Calculated properties

cubic ZrAs (Fm-3m, #225) by GGA-PBE → elastic modulus C44 34.46 GPa, Poisson's ratio (Hill) 0.280, isotropic aggregate VP 5.454 km/s, transverse acoustic velocity vT in polycrystalline form 3.014 km/s, Debye temperature derived from elastic moduli 365.6 K
trigonal In3GaN2As2 (P3m1, #156) by MACE-MPA-0 (machine-learned potential) → elastic modulus C44 26.81 GPa, Poisson's ratio (Hill) 0.317, Vickers hardness HV from an empirical formula 4.731 GPa, isotropic aggregate VP 4.447 km/s, transverse acoustic velocity vT in polycrystalline form 2.303 km/s, Debye temperature derived from elastic moduli 279.1 K
Pt by AM05 → elastic modulus C44 82.24 GPa [lab value: C44 76.5 GPa (single crystal, 300 K)]
NbNi2Ga (P4/mmm) by PET-OMat-S (machine-learned potential) → elastic modulus C44 111.7 GPa, Poisson's ratio (Hill) 0.322, isotropic aggregate VP 5.521 km/s, transverse acoustic velocity vT in polycrystalline form 2.829 km/s, Debye temperature derived from elastic moduli 398.2 K [lab value: NbNi2Ga (Heusler, Fm-3m): Debye temperature 240 K]
tetragonal GaPO4 (I-4, #82), on the lattice of AlPO4 by MACE-MPA-0 (machine-learned potential) → elastic modulus C44 19.75 GPa, Poisson's ratio (Hill) 0.165, isotropic aggregate VP 4.275 km/s, transverse acoustic velocity vT in polycrystalline form 2.709 km/s, Debye temperature derived from elastic moduli 349.2 K
trigonal SnCSi (P3m1, #156) by PET-MAD-S 1.6 (machine-learned potential) → elastic modulus C44 53.38 GPa, Poisson's ratio (Hill) 0.249, Vickers hardness HV from an empirical formula 9.821 GPa, isotropic aggregate VP 6.187 km/s, transverse acoustic velocity vT in polycrystalline form 3.578 km/s, Debye temperature derived from elastic moduli 457.2 K
trigonal InGaAlAs3 (P3m1, #156) by GGA-PBE (remark: doubtful) → elastic modulus C44 29.67 GPa, Poisson's ratio (Hill) 0.261, Vickers hardness HV from an empirical formula 4.745 GPa, isotropic aggregate VP 4.552 km/s, transverse acoustic velocity vT in polycrystalline form 2.589 km/s, Debye temperature derived from elastic moduli 290.1 K
fluorite-type PtGa2 (Fm-3m) by GGA-PBE → elastic modulus C44 27.29 GPa, Poisson's ratio (Hill) 0.407, isotropic aggregate VP 3.679 km/s, transverse acoustic velocity vT in polycrystalline form 1.455 km/s, Debye temperature derived from elastic moduli 187.0 K
rhombohedral PtCu2Co2 (R3m, #160) by EAM (force field) → elastic modulus C44 45.56 GPa, Poisson's ratio (Hill) 0.350, isotropic aggregate VP 4.247 km/s, transverse acoustic velocity vT in polycrystalline form 2.039 km/s, Debye temperature derived from elastic moduli 297.4 K
rocksalt InAs (Fm-3m, #225) by GGA-PBE → elastic modulus C44 15.36 GPa
tetragonal HfNbO4 (P4/mmm, #123) by MACE-MPA-0 (machine-learned potential) → elastic modulus C44 48.69 GPa, Poisson's ratio (Hill) 0.347, isotropic aggregate VP 6.786 km/s, transverse acoustic velocity vT in polycrystalline form 3.283 km/s, Debye temperature derived from elastic moduli 497.4 K
HfZrGe2O8 (I-4) by SevenNet-0+D3(BJ) (machine-learned potential) → elastic modulus C44 70.95 GPa, Poisson's ratio (Hill) 0.333, isotropic aggregate VP 6.811 km/s, transverse acoustic velocity vT in polycrystalline form 3.409 km/s, Debye temperature derived from elastic moduli 519.7 K
trigonal PdGa2Si2 (P-3m1, #164) by PET-OMAD-S (machine-learned potential) → elastic modulus C44 31.68 GPa, Poisson's ratio (Hill) 0.345, isotropic aggregate VP 4.389 km/s, transverse acoustic velocity vT in polycrystalline form 2.137 km/s, Debye temperature derived from elastic moduli 277.0 K
Ga5BP6 (P3m1) by PET-OMat-S (machine-learned potential) → elastic modulus C44 46.93 GPa, Poisson's ratio (Hill) 0.241, Vickers hardness HV from an empirical formula 7.847 GPa, isotropic aggregate VP 6.241 km/s, transverse acoustic velocity vT in polycrystalline form 3.644 km/s, Debye temperature derived from elastic moduli 448.7 K
hexagonal Mg2Hf3O8 (P63mc, #186) by SevenNet-l3i5 (machine-learned potential) → elastic modulus C44 36.24 GPa, Poisson's ratio (Hill) 0.300, isotropic aggregate VP 5.313 km/s, transverse acoustic velocity vT in polycrystalline form 2.841 km/s, Debye temperature derived from elastic moduli 405.5 K
RuNiAl2 (Fm-3m) by r²SCAN → elastic modulus C44 129.3 GPa, Poisson's ratio (Hill) 0.283, isotropic aggregate VP 6.849 km/s, transverse acoustic velocity vT in polycrystalline form 3.766 km/s, Debye temperature derived from elastic moduli 538.7 K
trigonal Cd5Zn3S7Se (P3m1, #156) by PET-OMat-S (machine-learned potential) → elastic modulus C44 18.38 GPa, Poisson's ratio (Hill) 0.334, isotropic aggregate VP 4.272 km/s, transverse acoustic velocity vT in polycrystalline form 2.133 km/s, Debye temperature derived from elastic moduli 245.9 K
omega-phase Nb by GGA-PBE → elastic modulus C44 -1.75 GPa
tetragonal Ta4CN2 (I4/mmm, #139) by PET-MAD-S 1.6 (machine-learned potential) → elastic modulus C44 76.09 GPa, Poisson's ratio (Hill) 0.308, isotropic aggregate VP 5.078 km/s, transverse acoustic velocity vT in polycrystalline form 2.675 km/s, Debye temperature derived from elastic moduli 388.7 K
rhombohedral ScGa2AlO6 (R3, #146) by SevenNet-l3i5 (machine-learned potential) → elastic modulus C44 75.60 GPa, Poisson's ratio (Hill) 0.307, isotropic aggregate VP 7.772 km/s, transverse acoustic velocity vT in polycrystalline form 4.103 km/s, Debye temperature derived from elastic moduli 631.0 K
Sc2InAlO6 (R3) by SevenNet-l3i5 (machine-learned potential) → elastic modulus C44 79.23 GPa, Poisson's ratio (Hill) 0.298, isotropic aggregate VP 7.622 km/s, transverse acoustic velocity vT in polycrystalline form 4.090 km/s, Debye temperature derived from elastic moduli 605.2 K
rhombohedral Fe4Ni (R-3m, #166) by EAM (force field) → elastic modulus C44 58.39 GPa, Poisson's ratio (Hill) 0.317, isotropic aggregate VP 5.619 km/s, transverse acoustic velocity vT in polycrystalline form 2.910 km/s, Debye temperature derived from elastic moduli 427.3 K
Li3AsO4 (I4/mmm) by SevenNet-0 (machine-learned potential) → elastic modulus C44 88.19 GPa, Poisson's ratio (Hill) 0.177, isotropic aggregate VP 7.081 km/s, transverse acoustic velocity vT in polycrystalline form 4.436 km/s, Debye temperature derived from elastic moduli 703.9 K
tetragonal MnCo4Ni3 (P-4m2, #115) by MEAM (force field) → elastic modulus C44 94.02 GPa, Poisson's ratio (Hill) 0.318, isotropic aggregate VP 5.851 km/s, transverse acoustic velocity vT in polycrystalline form 3.024 km/s, Debye temperature derived from elastic moduli 451.1 K
trigonal ordered HgS0.25Se0.75 (P3m1, #156) by PET-OMat-S (machine-learned potential) → elastic modulus C44 13.15 GPa, Poisson's ratio (Hill) 0.345, isotropic aggregate VP 2.897 km/s, transverse acoustic velocity vT in polycrystalline form 1.409 km/s, Debye temperature derived from elastic moduli 151.9 K
rhombohedral CoAg2Al (R-3m, #166) by PET-OMat-S (machine-learned potential) → elastic modulus C44 28.05 GPa, Poisson's ratio (Hill) 0.373, isotropic aggregate VP 4.377 km/s, transverse acoustic velocity vT in polycrystalline form 1.969 km/s, Debye temperature derived from elastic moduli 264.5 K
Hg4ZnS5 (I-4m2) by Stillinger-Weber (force field) → elastic modulus C44 21.62 GPa
trigonal Sn2CGe (P3m1, #156) by GGA-PBEsol → elastic modulus C44 33.19 GPa
trigonal Cd3Hg3S4Se2 (P3m1, #156) by PET-OMAD-S (machine-learned potential) → elastic modulus C44 12.41 GPa
rhombohedral Li2VNbO6 (R3, #146) by PET-MAD-S 1.6 (machine-learned potential) → elastic modulus C44 35.18 GPa, Poisson's ratio (Hill) 0.293, isotropic aggregate VP 6.319 km/s, transverse acoustic velocity vT in polycrystalline form 3.421 km/s, Debye temperature derived from elastic moduli 528.0 K
tetragonal MnCoPt6 (P4mm, #99) by PET-OMat-S (machine-learned potential) → elastic modulus C44 98.26 GPa, Poisson's ratio (Hill) 0.335, isotropic aggregate VP 4.108 km/s, transverse acoustic velocity vT in polycrystalline form 2.046 km/s, Debye temperature derived from elastic moduli 277.7 K
tetragonal Mn3Fe3Sn2N2 (P-4m2, #115) by PET-OMat-S (machine-learned potential) → elastic modulus C44 43.33 GPa